Calculated properties

At the r²SCAN level, Y4OS3 (space group Cmmm) shows an EPC constant λ of 0.653 and an electron mean free path at 300 K of 3.311 nm.